Computed values

1. TaCo3B2 [No. 191]: r2SCAN small-sphere absorption in water over the 400–700 nm range 15 μm²/μm³, small-sphere absorption in water over the 700–1350 nm range 3.1 μm²/μm³
2. Pd8Ga [No. 139]: r2SCAN small-sphere absorption in water over the 400–700 nm range 18 μm²/μm³, small-sphere absorption in water over the 700–1350 nm range 3.9 μm²/μm³